Simulation summary

[GGA-PBE] MgZn2O3 in P2/m: ΔEf = -1.74 eV/atom
[GGA-PBE] Cd2HfZrO6 in I4/m: ΔEf = -2.40 eV/atom
[GGA-PBE] LuAlNb2O8 in Cm: ΔEf = -2.93 eV/atom
[GGA-PBE] Hf2ZrCrN4 in Pmm2: ΔEf = -1.40 eV/atom
[LDA] ZrMoN2 in P4/mmm: ΔEf = -1.33 eV/atom
[SevenNet-l3i5 (machine-learned potential)] GaInBN3 in P3m1: ΔEf = -0.05 eV/atom
[vdW-DF-C09] Li2TaSbO6 in R-3: ΔEf = -2.33 eV/atom
[r²SCAN] GeSi14C in P3m1 (remark: doubtful: it includes the strain energy of another functional's geometry): ΔEf = 0.15 eV/atom
[MACE-MPA-0 (machine-learned potential)] NbMo in R-3m: ΔEf = 0.24 eV/atom
[PET-OMat-S (machine-learned potential)] PtCoAl in P3m1: ΔEf = -0.33 eV/atom
[PET-MAD-S 1.6 (machine-learned potential)] ZrTaSiGe in Pm: ΔEf = -0.59 eV/atom
[LDA] YInN2 in Cmmm (remark: doubtful: it includes the strain energy of another functional's geometry): ΔEf = -1.09 eV/atom
[PBE+U] Na3IrMn2O6 in C2/m: ΔEf = -1.78 eV/atom
[PET-OMat-S (machine-learned potential)] PtCu2Al in R-3m: ΔEf = -0.17 eV/atom
[GGA-PBE] CoAg in P-6m2: ΔEf = 0.44 eV/atom
[GGA-PBE] BaSrHfPbO6 in Pmm2: ΔEf = -2.52 eV/atom